Computed values

GaN, Fe–Li defect pair (Fe(Ga)–Li(i)), charge 0, spin 2, about Cs symmetry, nucleus: Ga with 4 N at 1.92 to 1.95 Å, 3.01 Å from the atom with the most spin; HSE06 (remark: the isotropic part lacks core polarization); gallium-69 hyperfine parameter along the principal axis of weakest coupling: 6.93 MHz; ⁶⁹Ga A-tensor eigenvalue of intermediate magnitude: 7.88 MHz; ⁶⁹Ga A-tensor eigenvalue of largest magnitude: 9.71 MHz